Relaxed structures from a DFT study of these cases:
- an O vacancy with added N near the interface of amorphous ZrO2 on amorphous Al2O3
- an O vacancy near the interface of amorphous ZrO2 on amorphous Al2O3

They can include metastable forms and reference structures, such as a clean host or a free molecule. Learned potentials proposed many of the starting structures, and made any amorphous part.

A periodic cell (Al52NO157Zr40, charge +3, net moment 2 μB), relaxed in r2SCAN:
250
Lattice="11 0 0 0 11 0 0 0 23.5601" pbc="T T T"
O 0.693 4.508 0.141
Al 3.264 7.135 0.1
Zr 0.001 6.557 0.153
Zr 4.607 2.233 0.414
Zr 1.1 9.454 0.379
O 9.604 3.087 0.517
O 7.051 7.262 0.503
O 2.302 0.133 0.601
O 3.711 5.407 0.563
Zr 8.128 1.781 0.843
O 10.076 8.284 1.045
Zr 8.016 8.915 1.073
Zr 4.461 9.976 1.074
O 1.653 7.544 1.295
O 4.355 7.768 1.44
O 7.42 4.983 1.547
O 8.585 10.928 1.467
O 0.837 1.924 1.669
O 6.297 9.819 1.786
Zr 5.33 5.78 1.866
O 4.339 1.05 1.998
O 4.987 3.653 2.006
Zr 0.01 3.787 2.138
O 10.186 5.855 2.108
O 0.74 9.795 2.406
O 6.971 1.608 2.635
Zr 2.061 0.574 2.771
O 3.323 9.846 2.772
O 1.628 4.318 3.049
Zr 10.608 8.066 3.049
O 8.482 8.914 3.13
Zr 8.305 5.325 3.311
Zr 2.931 7.902 3.264
O 3.92 6.128 3.38
O 6.65 6.663 3.391
O 9.493 3.579 3.546
Zr 7.424 10.755 3.472
Zr 5.167 2.358 3.561
O 1.192 7.075 3.934
O 3.265 1.597 4.106
O 9.066 0.743 4.227
O 6.967 3.941 4.23
O 9.348 6.931 4.405
O 0.969 0.715 4.498
O 6.01 9.509 4.457
Zr 2.68 4.938 4.588
O 4.42 3.863 4.715
Zr 7.43 7.898 4.879
Zr 8.355 2.528 5.005
O 10.844 8.959 4.993
O 6.475 1.432 5.173
O 3.364 8.285 5.26
Zr 10.385 10.825 5.526
O 1.796 3.347 5.625
O 8.405 9.686 5.637
O 7.437 6.008 5.835
Zr 2.343 1.383 5.974
Zr 5.815 4.707 6.012
Zr 10.865 7.103 6.018
O 1.536 5.856 6.114
Zr 4.76 9.4 6.104
O 4.171 0.362 6.183
O 10.082 5.136 6.25
O 10.031 2.014 6.309
O 4.13 5.863 6.396
O 7.631 3.426 6.731
O 6.475 8.315 6.694
O 1.288 10.853 6.808
Zr 0.619 4.073 7.103
O 4.807 3.214 7.229
Zr 5.754 1.407 7.273
O 1.079 8.062 7.429
Zr 8.424 5.241 7.576
Zr 2.85 6.862 7.558
Zr 7.772 9.707 7.565
O 9.88 10.437 7.606
O 7.77 0.803 7.663
O 9.406 7.274 7.686
O 1.43 2.332 7.909
O 5.763 10.38 7.919
O 6.363 5.207 8.086
O 3.787 8.669 8.095
Zr 9.523 1.641 8.265
O 9.917 3.753 8.438
Zr 0.687 9.827 8.413
O 1.435 5.42 8.486
O 3.764 1.012 8.657
Zr 5.049 4.098 9.11
O 6.064 2.214 9.241
O 3.933 5.989 9.32
Zr 4.175 10.213 9.406
O 10.952 0.759 9.549
O 8.207 9.084 9.491
O 8.567 5.605 9.63
Zr 2.145 1.785 9.718
O 2.1 10.423 9.821
O 3.132 3.608 9.882
Zr 9.497 7.418 9.876
O 0 8.767 10.085
O 8.905 2.189 10.191
O 2.142 7.399 10.336
Zr 1.929 5.28 10.387
O 0.733 3.629 10.585
Zr 9.601 4.074 10.623
O 5.898 10.582 10.622
O 6.319 7.384 10.845
Zr 4.102 7.215 10.94
Zr 5.798 1.613 11.103
O 5.665 3.929 11.077
O 10.742 6.028 11.054
O 3.842 1.338 11.311
O 3.749 9.126 11.272
Zr 7.551 9.664 11.338
Zr 10.214 0.954 11.495
Zr 1.511 9.06 11.56
O 1.353 1.459 11.729
O 8.722 7.915 11.741
O 8.159 0.441 11.942
N 6.429 6.744 11.928
O 8.369 4.479 12.205
O 3.292 5.949 12.185
O 10.904 10.169 12.317
O 10.243 2.766 12.356
Al 0.962 3.175 12.36
Al 6.697 4.07 12.444
Al 2.852 1.23 12.836
O 6.642 2.316 12.834
Al 10.903 6.297 12.837
O 1.202 7.52 13.012
O 0.857 4.818 13.129
O 7.116 9.096 13.227
Al 7.868 7.396 13.277
O 2.14 10.489 13.313
O 2.328 2.891 13.498
Al 8.088 1.455 13.605
O 9.3 6.316 13.739
O 4.301 0.661 13.834
Al 2.808 6.639 13.821
O 9.772 0.783 13.883
O 6.732 4.805 14.031
O 3.62 8.237 14.088
Al 0.315 10.731 14.07
Al 8.528 4.651 14.226
Al 3.568 10.026 14.375
O 8.65 2.902 14.54
O 4.463 5.978 14.635
O 7.022 0.507 14.691
Al 1.607 4.087 14.815
O 6.899 7.352 14.922
Al 6.93 9.735 14.87
O 0.862 1.24 15.035
Al 5.453 1.304 14.99
Al 10.243 2.179 15.095
O 2.019 5.835 15.244
Al 4.981 7.625 15.186
Al 5.495 4.746 15.283
O 10.863 3.913 15.413
O 5.235 9.553 15.391
O 10.849 9.686 15.405
O 5.268 2.997 15.479
O 8.276 9.235 15.876
O 2.993 10.728 15.905
O 8.463 5.276 16.008
Al 2.173 1.312 16.22
O 2.394 3.167 16.16
Al 8.251 7.378 16.195
O 10.022 7.129 16.419
O 9.69 1.278 16.527
Al 10.268 5.219 16.619
Al 9.377 10.479 16.568
Al 0.102 8.502 16.699
O 5.201 0.91 16.785
O 4.442 7.502 16.859
Al 2.236 6.242 17
O 5.896 4.903 17.076
Al 4.35 10.316 17.096
Al 5.511 2.601 17.258
O 1.674 7.933 17.329
O 7.262 2.855 17.535
Al 7.692 4.658 17.532
O 0.724 5.505 17.55
O 7.384 7.232 17.733
O 8.044 0.032 17.826
Al 8.559 1.707 17.781
O 10.383 9.734 17.829
O 2.515 1.516 17.921
Al 2.555 3.37 17.958
O 3.225 5.194 18.036
O 9.58 4.354 18.093
Al 5.67 7.768 18.062
O 5.633 9.542 18.163
O 3.051 10.085 18.379
O 4.417 3.162 18.559
Al 4.92 5.047 18.64
Al 2.185 8.671 18.871
Al 7.033 10.232 18.985
O 1.177 3.545 19.12
Al 0.168 5.051 19.237
O 7.627 5.123 19.264
O 9.136 2.086 19.367
O 5.345 6.657 19.374
Al 10.713 10.386 19.447
Al 2.68 0.505 19.462
Al 8.024 6.937 19.506
O 0.863 0.647 19.747
O 9.759 6.842 19.668
Al 8.823 3.858 19.81
O 7.675 8.807 19.767
O 0.719 8.994 19.83
O 1.153 6.25 20.155
O 3.075 7.925 20.165
O 6.699 0.458 20.277
Al 0.993 2.324 20.396
O 5.319 4.465 20.416
O 2.751 2.016 20.457
Al 3.969 3.235 20.592
Al 0.035 7.561 20.595
O 9.436 10.787 20.57
O 10.279 4.254 20.74
Al 8.263 1.307 20.754
O 3.733 10.639 20.77
Al 2.696 6.321 21.025
O 7.851 3.076 21.108
Al 5.688 6.087 21.195
O 7.276 6.913 21.239
O 2.971 4.533 21.36
Al 3.949 8.883 21.408
Al 5.263 0.282 21.454
Al 7.229 8.652 21.474
O 5.058 2.238 21.601
O 5.655 9.365 21.696
Al 6.372 3.454 21.884
O 4.304 6.96 21.962
O 0.42 2.404 22.096
O 0.056 8.081 22.301
Al 9.512 10.616 22.325
O 8.443 0.996 22.514
Al 10.317 3.846 22.552
O 6.302 5.059 22.617
O 8.39 9.288 22.621
O 1.923 6.356 22.668
O 9.38 5.501 22.934
Al 2.459 4.543 23.123
O 3.087 8.925 23.059
O 0.045 10.957 23.079
O 5.065 0.336 23.23
O 2.727 2.765 23.439
Al 1.24 1.516 23.491
O 6.564 2.681 23.532
Al 7.7 5.733 23.47

A periodic cell (Al52NO157Zr40, charge -2, net moment 1 μB), relaxed in r2SCAN:
250
Lattice="11 0 0 0 11 0 0 0 23.5601" pbc="T T T"
O 0.72 4.497 0.1
Al 3.286 7.13 0.062
Zr 0.049 6.558 0.151
Zr 4.636 2.25 0.432
O 7 7.212 0.448
Zr 1.125 9.459 0.383
O 9.619 3.077 0.489
O 3.738 5.408 0.523
O 2.326 0.153 0.556
Zr 8.142 1.767 0.82
O 10.17 8.329 1.01
Zr 4.498 9.967 1.02
Zr 8.055 8.766 1.15
O 1.72 7.537 1.21
O 4.386 7.773 1.387
O 8.578 10.914 1.432
O 0.853 1.928 1.642
O 7.437 4.973 1.561
O 6.312 9.777 1.751
Zr 5.366 5.816 1.871
O 4.387 1.073 1.993
O 5.003 3.683 1.978
O 10.286 5.835 2.092
Zr 10.998 3.8 2.15
O 0.803 9.79 2.383
O 6.994 1.679 2.592
O 3.354 9.881 2.681
Zr 2.079 0.587 2.755
O 1.634 4.288 3.046
Zr 10.578 8.013 3.056
Zr 2.94 7.939 3.212
O 8.527 9.034 3.2
Zr 8.329 5.395 3.342
O 6.661 6.75 3.343
O 3.932 6.165 3.354
Zr 7.387 10.803 3.377
O 9.486 3.578 3.546
Zr 5.174 2.436 3.6
O 1.266 7.003 3.858
O 3.281 1.616 4.095
O 6.929 3.984 4.213
O 8.985 0.691 4.318
O 0.955 0.74 4.449
O 9.388 6.953 4.427
O 6.095 9.634 4.503
Zr 2.615 5.05 4.582
O 4.373 3.957 4.69
Zr 7.449 7.972 4.91
Zr 8.332 2.54 5.024
O 10.967 8.951 4.961
O 3.427 8.445 5.099
O 6.416 1.537 5.164
Zr 10.408 10.794 5.545
O 1.787 3.43 5.615
O 7.48 6.032 5.755
O 8.575 9.502 5.776
Zr 2.312 1.439 5.954
Zr 5.795 4.797 5.991
Zr 10.855 7.167 6.107
O 1.56 5.954 6.169
Zr 4.737 9.474 6.157
O 4.12 0.448 6.279
O 10.059 2.019 6.284
O 10.15 5.174 6.285
O 4.136 5.968 6.453
O 7.694 3.481 6.718
O 6.453 8.344 6.683
O 1.29 10.878 6.768
O 4.831 3.298 7.196
Zr 0.704 4.129 7.189
Zr 5.742 1.456 7.4
O 1.076 8.116 7.474
O 7.786 0.827 7.581
Zr 8.469 5.264 7.57
Zr 7.783 9.716 7.619
O 9.935 10.501 7.62
Zr 2.842 6.918 7.722
O 9.394 7.289 7.7
O 1.592 2.349 7.894
O 5.802 10.414 7.918
O 6.408 5.316 8
O 3.721 8.783 7.957
Zr 9.55 1.637 8.239
O 9.994 3.757 8.442
O 1.519 5.428 8.532
Zr 0.771 9.902 8.471
O 3.976 1.027 8.882
Zr 5.08 4.232 9.049
O 6.178 2.425 9.202
O 4.068 6.064 9.424
O 0.04 0.799 9.517
O 8.382 9.28 9.506
O 8.59 5.595 9.611
Zr 4.323 10.058 9.558
Zr 2.271 1.808 9.775
O 3.205 3.664 9.808
Zr 9.495 7.461 9.942
O 2.203 10.437 9.856
O 8.922 2.175 10.121
O 5.791 8.571 10.067
O 0.028 8.795 10.054
O 2.176 7.433 10.201
Zr 2.097 5.392 10.497
Zr 9.609 4.049 10.627
O 0.807 3.735 10.653
O 5.86 10.974 10.697
Zr 5.668 1.912 11.115
O 5.63 4.042 11.077
O 10.688 6.085 11.102
Zr 4.619 7.248 11.106
Zr 7.272 9.589 11.213
Zr 10.214 0.829 11.449
O 3.749 1.613 11.461
Zr 1.6 8.938 11.547
O 3.7 9.105 11.463
O 8.579 7.922 11.657
O 1.323 1.449 11.756
O 8.254 0.326 11.932
O 8.276 4.451 12.163
O 3.203 5.964 12.186
N 6.191 6.676 12.174
O 10.19 2.695 12.276
Al 6.55 4.918 12.257
O 10.991 10.117 12.308
Al 0.894 3.172 12.364
Al 2.771 1.227 12.906
Al 10.791 6.292 12.882
O 6.513 2.084 12.95
O 1.143 7.473 13.047
Al 7.593 7.383 13.136
O 0.675 4.776 13.223
O 7.052 9.16 13.221
O 2.143 10.488 13.413
Al 8.143 1.325 13.519
O 2.238 2.904 13.546
O 9.14 6.318 13.713
O 4.275 0.65 13.839
Al 2.761 6.615 13.802
O 9.829 0.72 13.893
O 6.637 4.617 14.035
Al 8.419 4.55 14.114
Al 0.349 10.672 14.059
O 3.562 8.201 14.18
Al 5.657 1.532 14.415
Al 3.6 10.021 14.43
O 8.671 2.821 14.465
O 4.391 5.867 14.677
O 7.064 0.482 14.767
Al 1.541 4.076 14.832
Al 6.892 9.71 14.882
O 6.8 7.338 14.951
O 0.871 1.194 15.086
Al 10.237 2.111 15.097
O 1.96 5.821 15.243
Al 4.941 7.534 15.177
Al 5.428 4.623 15.291
O 10.847 9.636 15.407
O 10.855 3.812 15.502
O 5.211 9.51 15.458
O 5.241 2.827 15.559
O 8.261 9.175 15.866
O 8.443 5.199 15.973
O 3.071 10.778 15.957
Al 8.225 7.301 16.098
Al 2.208 1.321 16.219
O 2.409 3.18 16.166
O 9.999 7.068 16.395
O 9.66 1.218 16.522
Al 9.359 10.418 16.548
Al 10.249 5.165 16.6
Al 0.074 8.443 16.684
O 4.355 7.372 16.853
Al 2.26 6.227 16.979
O 5.87 4.877 17.059
Al 4.382 10.284 17.157
Al 5.509 2.41 17.32
O 1.645 7.899 17.325
O 5.285 0.743 17.418
Al 7.656 4.638 17.503
O 0.721 5.48 17.532
O 7.256 2.83 17.552
O 7.385 7.151 17.692
Al 8.523 1.64 17.765
O 10.371 9.682 17.825
O 8.048 10.959 17.831
O 2.466 1.526 17.932
Al 2.529 3.368 17.957
Al 5.643 7.622 17.999
O 9.586 4.335 18.1
O 3.195 5.168 18.064
O 5.585 9.348 18.208
O 3.006 10.051 18.378
O 4.393 3.149 18.57
Al 4.904 4.971 18.62
Al 2.161 8.637 18.855
Al 6.946 10.193 18.931
O 1.155 3.524 19.132
Al 0.141 5.035 19.21
O 7.626 5.092 19.247
O 9.155 2.026 19.337
Al 2.691 0.482 19.433
O 5.326 6.571 19.351
Al 10.7 10.347 19.44
Al 8.029 6.927 19.462
O 9.766 6.807 19.63
O 0.862 0.602 19.743
O 7.702 8.806 19.738
Al 8.816 3.809 19.772
O 0.707 8.957 19.823
O 1.152 6.216 20.135
O 3.073 7.899 20.137
O 6.714 0.402 20.273
Al 0.991 2.279 20.38
O 5.344 4.41 20.416
O 2.744 1.978 20.459
Al 3.975 3.191 20.559
Al 0.031 7.519 20.578
O 9.457 10.741 20.601
Al 8.279 1.242 20.73
O 10.248 4.238 20.733
O 3.757 10.617 20.738
O 7.84 3.01 21.049
Al 2.713 6.292 20.982
Al 5.717 6.048 21.163
O 7.278 6.907 21.177
O 2.989 4.506 21.322
Al 5.28 0.267 21.436
Al 3.971 8.86 21.366
Al 7.252 8.641 21.452
O 5.068 2.197 21.56
O 5.668 9.343 21.678
Al 6.376 3.42 21.833
O 4.33 6.932 21.913
O 0.43 2.391 22.077
O 0.048 8.039 22.265
Al 9.493 10.565 22.367
O 8.442 0.966 22.494
Al 10.337 3.849 22.542
O 6.361 5.026 22.568
O 1.952 6.339 22.619
O 8.386 9.227 22.651
O 9.396 5.498 22.94
O 3.116 8.92 23.005
Al 2.487 4.538 23.095
O 0.042 10.941 23.075
O 5.101 0.345 23.209
O 2.755 2.766 23.416
Al 1.259 1.521 23.478
O 6.581 2.67 23.49
Al 7.717 5.684 23.492

A periodic cell (Al52NO157Zr40, charge -1), relaxed in r2SCAN:
250
Lattice="11 0 0 0 11 0 0 0 23.5601" pbc="T T T"
O 0.694 4.506 0.137
Al 3.269 7.132 0.086
Zr 0.011 6.559 0.17
Zr 4.622 2.253 0.432
Zr 1.094 9.464 0.379
O 9.591 3.097 0.511
O 3.725 5.407 0.545
O 7.052 7.224 0.543
O 2.293 0.149 0.561
Zr 8.115 1.779 0.802
O 10.068 8.289 1.043
Zr 4.464 9.982 1.044
Zr 8.003 8.911 1.053
O 1.649 7.553 1.265
O 4.363 7.771 1.421
O 8.592 10.922 1.373
O 7.423 4.971 1.613
O 0.835 1.95 1.651
O 6.293 9.819 1.762
Zr 5.353 5.806 1.886
O 4.322 1.062 1.989
O 4.986 3.669 2.018
O 10.213 5.869 2.113
Zr 10.989 3.814 2.166
O 0.733 9.823 2.378
O 6.931 1.605 2.537
O 3.305 9.865 2.711
Zr 2.069 0.606 2.755
O 1.61 4.331 3.069
Zr 10.617 8.071 3.055
O 8.478 8.948 3.112
Zr 2.973 7.934 3.29
Zr 8.268 5.353 3.429
O 3.934 6.138 3.379
O 6.636 6.721 3.381
Zr 7.415 10.797 3.471
Zr 5.188 2.377 3.596
O 9.485 3.617 3.58
O 1.238 7.095 3.916
O 9.094 0.765 4.127
O 3.284 1.608 4.097
O 6.93 3.93 4.23
O 0.97 0.775 4.446
O 9.377 6.973 4.394
O 6.024 9.569 4.449
Zr 2.679 4.976 4.613
O 4.405 3.87 4.758
Zr 7.445 7.972 4.89
Zr 8.354 2.503 5.021
O 10.872 8.984 4.959
O 6.537 1.402 5.074
O 3.428 8.42 5.195
Zr 10.396 10.872 5.503
O 1.787 3.414 5.649
O 8.427 9.761 5.619
O 7.519 5.995 5.702
Zr 2.342 1.438 5.969
Zr 5.827 4.764 6.035
O 1.628 5.94 6.148
Zr 10.916 7.177 6.063
Zr 4.783 9.538 6.163
O 4.173 0.516 6.297
O 9.995 1.942 6.26
O 10.217 5.196 6.274
O 4.191 5.973 6.37
O 7.677 3.471 6.72
O 6.506 8.371 6.676
O 1.308 10.886 6.739
Zr 0.757 4.172 7.243
O 4.886 3.37 7.324
O 1.126 8.126 7.434
Zr 8.518 5.256 7.534
Zr 5.765 1.539 7.581
Zr 2.938 6.962 7.599
O 9.396 7.351 7.611
Zr 7.816 9.775 7.588
O 9.936 10.49 7.56
O 7.787 0.881 7.745
O 1.57 2.346 7.923
O 5.826 10.441 7.902
O 6.452 5.375 8.005
O 3.76 8.812 7.975
Zr 9.597 1.657 8.288
O 10.031 3.744 8.373
Zr 0.771 9.923 8.441
O 1.534 5.56 8.548
O 4.058 1.13 8.879
Zr 5.178 4.364 9.208
O 6.253 2.583 9.357
O 4.046 6.166 9.384
O 0.016 0.751 9.537
O 8.658 5.613 9.537
O 8.426 9.334 9.479
Zr 4.358 10.181 9.557
O 3.25 3.721 9.742
Zr 2.289 1.865 9.807
O 2.228 10.517 9.772
Zr 9.514 7.479 9.874
O 0.113 8.761 10.028
O 5.787 8.641 10.075
O 8.996 2.207 10.166
Zr 2.129 5.379 10.473
O 2.276 7.428 10.574
O 5.913 0.072 10.666
O 0.895 3.706 10.652
Zr 9.595 4.115 10.713
O 10.696 6.089 11.078
Zr 4.507 7.461 11.065
Zr 5.703 2.018 11.247
Zr 7.309 9.655 11.192
O 5.404 4.102 11.346
Zr 10.207 0.889 11.488
O 3.765 1.627 11.462
O 8.457 7.829 11.509
O 3.7 9.34 11.466
Zr 1.591 9.062 11.584
O 1.362 1.429 11.756
O 8.256 0.364 11.958
O 8.457 4.47 12.193
O 3.361 5.769 12.271
N 5.93 6.791 12.283
O 10.944 10.128 12.318
O 10.288 2.696 12.367
Al 0.962 3.192 12.38
Al 5.254 5.206 12.8
Al 2.786 1.206 12.911
Al 10.704 6.295 12.863
Al 7.529 7.314 13.017
O 6.498 1.994 13.072
O 1.052 7.492 13.055
O 0.763 4.849 13.202
O 7.149 9.135 13.174
O 2.115 10.438 13.432
Al 8.113 1.242 13.606
O 2.29 2.909 13.556
O 9.054 6.397 13.708
Al 2.523 6.602 13.705
O 4.254 0.593 13.834
O 9.806 0.685 13.935
O 6.494 4.491 14.02
Al 8.265 4.478 13.988
O 3.49 8.087 14.109
Al 0.322 10.653 14.084
Al 3.59 9.953 14.424
Al 5.645 1.394 14.495
O 8.626 2.783 14.482
O 4.478 5.638 14.544
O 7.045 0.343 14.833
Al 1.574 4.068 14.853
O 6.743 7.348 14.924
Al 6.879 9.537 14.868
O 0.887 1.187 15.059
Al 10.23 2.113 15.076
Al 4.892 7.411 15.057
O 2.031 5.8 15.249
Al 5.447 4.431 15.422
O 5.148 9.413 15.374
O 10.849 9.608 15.42
O 10.876 3.802 15.468
O 5.243 2.638 15.714
O 8.407 5.169 15.925
O 8.263 9.098 15.883
Al 8.239 7.208 16.004
O 3.109 10.787 15.962
Al 2.201 1.314 16.219
O 2.425 3.164 16.179
O 10.015 7.014 16.364
O 9.701 1.207 16.527
Al 9.323 10.391 16.549
Al 10.26 5.147 16.568
O 4.279 7.168 16.733
Al 0.055 8.407 16.693
Al 2.339 6.228 16.987
O 5.85 4.837 17.11
Al 4.314 10.235 17.198
O 1.636 7.878 17.35
Al 5.55 2.274 17.479
Al 7.659 4.687 17.519
O 0.754 5.451 17.508
O 7.268 2.823 17.608
O 7.369 7.031 17.619
O 5.372 0.578 17.704
Al 8.571 1.653 17.763
O 10.344 9.649 17.824
O 8.032 10.985 17.801
O 2.5 1.505 17.933
Al 5.603 7.48 17.877
Al 2.523 3.349 17.974
O 9.573 4.374 18.094
O 3.196 5.109 18.114
O 5.503 9.195 18.075
O 2.948 10.032 18.399
O 4.413 3.089 18.64
Al 4.902 4.909 18.681
Al 6.751 10.28 18.769
Al 2.103 8.621 18.89
O 1.129 3.494 19.124
Al 0.147 5.015 19.183
O 9.174 2.038 19.349
O 7.601 5.099 19.277
O 5.296 6.547 19.319
Al 7.971 6.973 19.421
Al 10.657 10.337 19.424
Al 2.652 0.473 19.455
O 9.698 6.888 19.642
O 7.569 8.867 19.603
O 0.822 0.6 19.725
Al 8.789 3.821 19.781
O 0.668 8.965 19.862
O 1.097 6.217 20.154
O 3.034 7.889 20.163
O 6.657 0.398 20.261
Al 0.935 2.269 20.385
O 2.693 1.968 20.487
O 5.294 4.424 20.478
Al 3.923 3.182 20.608
Al 10.975 7.527 20.603
O 9.417 10.745 20.578
Al 8.227 1.24 20.694
O 10.228 4.242 20.736
O 3.719 10.612 20.752
O 7.776 3.003 21.014
Al 2.668 6.289 21.002
O 7.234 6.994 21.141
Al 5.708 6.088 21.165
O 2.932 4.505 21.347
Al 7.215 8.738 21.325
Al 5.244 0.269 21.446
Al 3.941 8.853 21.385
O 5.028 2.208 21.604
O 5.628 9.363 21.705
Al 6.346 3.456 21.835
O 4.305 6.939 21.932
O 0.402 2.399 22.094
O 0.027 8.05 22.303
Al 9.479 10.61 22.334
O 8.421 1.003 22.471
Al 10.314 3.854 22.549
O 6.387 5.074 22.571
O 8.344 9.277 22.578
O 1.928 6.348 22.655
O 9.381 5.5 22.948
O 3.087 8.918 23.038
Al 2.46 4.544 23.122
O 0.024 10.948 23.066
O 5.079 0.35 23.228
O 2.735 2.771 23.438
Al 1.238 1.53 23.484
O 6.558 2.714 23.496
Al 7.721 5.693 23.543
